Computed values

## Ca2Ag2Ge in C2/c
r²SCAN results
field gradient Vzz (Ge): -3.44 ×10²¹ V/m²
field gradient's asymmetry (Ge): 0.29
quadrupole coupling size (Ge): 16.3 MHz
highest NQR line (Ge): 2.70 MHz

## Ba4RhAu in #14
r²SCAN results
field gradient Vzz (Rh): 1.96 ×10²¹ V/m²
field gradient's asymmetry (Rh): 0.60

## NaCmMo2O8 in #82
r²SCAN results
field gradient Vzz (Na): -0.32 ×10²¹ V/m²
field gradient's asymmetry (Na): 0.00
quadrupole coupling size (Na): 0.808 MHz
highest NQR line (Na): 0.404 MHz

## Gd(NO3)3 in #14
r2SCAN+rVV10 results
field gradient Vzz (Gd): -6.56 ×10²¹ V/m²
field gradient's asymmetry (Gd): 0.67
quadrupole coupling size (Gd): 201 MHz
highest NQR line (Gd): 108 MHz

## Bi2Sn2S5 in P-3m1
r2SCAN+rVV10 results
field gradient Vzz (Bi): 0.35 ×10²¹ V/m²
field gradient's asymmetry (Bi): 0.00
quadrupole coupling size (Bi): 3.57 MHz
highest NQR line (Bi): 0.595 MHz
field gradient Vzz (Sn): -0.172 ×10²¹ V/m²
field gradient's asymmetry (Sn): 0.00

## TiTa2Se4S2 in #156
r2SCAN+rVV10 results
field gradient Vzz (Ti): -4.91 ×10²¹ V/m²
field gradient's asymmetry (Ti): 0.00
quadrupole coupling size (Ti): 29.3 MHz
highest NQR line (Ti): 6.28 MHz

## NiAuIn4 in #123
r²SCAN results
field gradient Vzz (In): -5.52 ×10²¹ V/m²
field gradient's asymmetry (In): 0.74
quadrupole coupling size (In): 103 MHz
highest NQR line (In): 16.4 MHz

## In2PuO6 in P42/mnm
r2SCAN+U results
field gradient Vzz (In): -4.18 ×10²¹ V/m²
field gradient's asymmetry (In): 0.59
quadrupole coupling size (In): 78.1 MHz
highest NQR line (In): 12.6 MHz

## langbeinite-type K2Mg2Be3F12
r²SCAN results
field gradient Vzz (Be): 0.074 ×10²¹ V/m²
field gradient's asymmetry (Be): 0.47
quadrupole coupling size (Be): 0.095 MHz
highest NQR line (Be): 0.049 MHz

## La4NiFe3O12 in P-1
r2SCAN+U results
field gradient Vzz (Ni): -0.76 ×10²¹ V/m²
field gradient's asymmetry (Ni): 0.47
quadrupole coupling size (Ni): 2.98 MHz
highest NQR line (Ni): 1.54 MHz

## Y2Ni4CuP3 in #115
r²SCAN results
field gradient Vzz (Y): -1.79 ×10²¹ V/m²
field gradient's asymmetry (Y): 0.29
field gradient Vzz (Cu): 1.51 ×10²¹ V/m²
field gradient's asymmetry (Cu): 0.00
quadrupole coupling size (Cu): 8.01 MHz
highest NQR line (Cu): 4.01 MHz

## NbCr2Si6 in C222
r²SCAN results
field gradient Vzz (Nb): -4.14 ×10²¹ V/m²
field gradient's asymmetry (Nb): 0.69
quadrupole coupling size (Nb): 32.1 MHz
highest NQR line (Nb): 5.14 MHz
field gradient Vzz (Cr): -2.11 ×10²¹ V/m²
field gradient's asymmetry (Cr): 0.70

## Y2CoRhGa in #44
r²SCAN results
field gradient Vzz (Rh): -9.40 ×10²¹ V/m²
field gradient's asymmetry (Rh): 0.91
field gradient Vzz (Ga): -7.45 ×10²¹ V/m²
field gradient's asymmetry (Ga): 0.92
quadrupole coupling size (Ga): 30.8 MHz
highest NQR line (Ga): 17.4 MHz

## BaAg8Zn4 in #139
r²SCAN results
field gradient Vzz (Ba): 2.22 ×10²¹ V/m²
field gradient's asymmetry (Ba): 0.00
quadrupole coupling size (Ba): 12.6 MHz
highest NQR line (Ba): 6.32 MHz
field gradient Vzz (Zn): -1.88 ×10²¹ V/m²
field gradient's asymmetry (Zn): 0.66

## ordered Hf0.875Ti0.125O2 in #2
r²SCAN results
field gradient Vzz (Ti): 2.55 ×10²¹ V/m²
field gradient's asymmetry (Ti): 0.42
quadrupole coupling size (Ti): 15.2 MHz
highest NQR line (Ti): 3.20 MHz

## Mg6Ga2N in #225
r²SCAN results
field gradient Vzz (Mg): -2.08 ×10²¹ V/m²
field gradient's asymmetry (Mg): 0.00
quadrupole coupling size (Mg): 10.0 MHz
highest NQR line (Mg): 3.00 MHz
field gradient Vzz (Ga): 0.00 ×10²¹ V/m²
field gradient Vzz (N): 0.00 ×10²¹ V/m²

## C5H10N7NaO2 in #2
r2SCAN+rVV10 results
field gradient Vzz (Na): 1.41 ×10²¹ V/m²
field gradient's asymmetry (Na): 0.34
quadrupole coupling size (Na): 3.55 MHz
highest NQR line (Na): 1.81 MHz

## CrTaS4 in #10
r2SCAN+rVV10 results
field gradient Vzz (Cr): 2.52 ×10²¹ V/m²
field gradient's asymmetry (Cr): 0.68
quadrupole coupling size (Cr): 9.13 MHz
highest NQR line (Cr): 4.91 MHz
field gradient Vzz (Ta): -13.6 ×10²¹ V/m²
field gradient's asymmetry (Ta): 0.88

## SrPb5Br12 in C2/m
r2SCAN+rVV10 results
field gradient Vzz (Sr): 2.19 ×10²¹ V/m²
field gradient's asymmetry (Sr): 0.00
quadrupole coupling size (Sr): 16.1 MHz
highest NQR line (Sr): 2.69 MHz

## BaCu2Zn9 in #141
r²SCAN results
field gradient Vzz (Ba): -0.59 ×10²¹ V/m²
field gradient's asymmetry (Ba): 0.00
quadrupole coupling size (Ba): 3.34 MHz
highest NQR line (Ba): 1.67 MHz
field gradient Vzz (Cu): 2.39 ×10²¹ V/m²
field gradient's asymmetry (Cu): 0.46

## Hf3Zr2Ge3 in #193
r²SCAN results
field gradient Vzz (Hf): -17.8 ×10²¹ V/m²
field gradient's asymmetry (Hf): 0.15
quadrupole coupling size (Hf): 1453 MHz
highest NQR line (Hf): 311 MHz
field gradient Vzz (Zr): 4.13 ×10²¹ V/m²
field gradient's asymmetry (Zr): 0.00

## Ca2Fe2Si2N in #12
r²SCAN results
field gradient Vzz (Ca): 0.53 ×10²¹ V/m²
field gradient's asymmetry (Ca): 0.70
quadrupole coupling size (Ca): 0.524 MHz
highest NQR line (Ca): 0.107 MHz
field gradient Vzz (Fe): 1.09 ×10²¹ V/m²
field gradient's asymmetry (Fe): 0.78

## Rb2KAg3Bi2 in R-3m
r2SCAN+rVV10 results
field gradient Vzz (Rb): 4.64 ×10²¹ V/m²
field gradient's asymmetry (Rb): 0.00
quadrupole coupling size (Rb): 15.0 MHz
highest NQR line (Rb): 7.49 MHz
field gradient Vzz (K): -0.189 ×10²¹ V/m²
field gradient's asymmetry (K): 0.00

## InIr4Se8 in #216
r²SCAN results
field gradient Vzz (In): 0.00 ×10²¹ V/m²